First-principles data

| Formula | System | Functional | Remark | Average Hf-O back-bond ICOHP before surface modification (bonds that stay intact, surface Hf that receives 1 added S) [eV] | ⟨ICOHP⟩ of intact Hf–O backbonds, after modification, surface Hf with 1 added S [eV] |
|---|---|---|---|---|---|
| originally bare a-HfO2 slab with 5.0 S atoms/nm² substituted on O sites | cell area 1.20 nm² | r2SCAN+rVV10 | a rebuilt layer, which a real surface needn't reach; from a provisional projection; one patch of a glass that a learned potential made | -4.58 | -4.60 |